First-principles data

monoclinic Co5 Ru1 (001) surface (space group P2/m), film thickness 6.2 Å
functional: DFT-r2SCAN
net magnetic moment μ: 1.7 μB/atom

monoclinic Ge2 Mn1 Re1 (space group P2₁)
functional: DFT-r2SCAN
net magnetic moment μ: 0.7 μB/atom

MoCrSiGe (space group P21), (001) surface, 4.8 Å film
functional: DFT-PBE
net magnetic moment μ: 0.4 μB/atom

V2AlGaO6 (space group R3)
functional: DFT-r2SCAN
net magnetic moment μ: 0.4 μB/atom

tetragonal Al2 Co1 Cu1 (110) surface (space group P4/mmm), film thickness 8.1 Å
functional: DFT (LDA)
net magnetic moment μ: 0.0 μB/atom

monoclinic Ni3 Pd1 (010) surface (space group P2₁/m), film thickness 5.4 Å
functional: DFT-PBEsol
net magnetic moment μ: 0.6 μB/atom

cubic Mo1 Ni1 Si1 (space group F4̄3m)
functional: DFT-PBE
net magnetic moment μ: 0.5 μB/atom

beta-NiMn
functional: DFT-PBE
net magnetic moment μ: 2.2 μB/atom